HfSnO4(010) surface (space group Pmmm)
functional: r²SCAN
surface energy: 1.4 J/m2

V4RuAu2 (space group I4/mmm)
functional: r²SCAN
density: 11.37 g/cm³
energy above competing phases: 105 meV/atom
cohesive energy: 4.71 eV/atom
states at Fermi level: 0.65 per eV per atom